First-principles data

[r2SCAN+U] orthorhombic Fe3(PO4)2(OH)3 (Pbcn): elastic shear modulus = 55 GPa, elastic modulus (E) = 139 GPa
[r2SCAN meta-GGA] monoclinic Sc5SbTe5 (C2/m): elastic shear modulus = 36 GPa, elastic modulus (E) = 90 GPa